r2SCAN+U gives monoclinic Mg$_4$Mn$_5$(AsO$_4$)$_6$ in P2$_1$/c, monoclinic (element: Mg) an average Mg binding energy of 6.78 eV per atom, an average voltage for complete magnesium deintercalation of 3.39 V, a relative volume increase over the lattice with all magnesium extracted of 14.1 %, an energy of the fully Mg-extracted structure relative to competing phases of 87 meV/atom and a mean Mg extraction potential from full to zero Mg content of 3.39 V.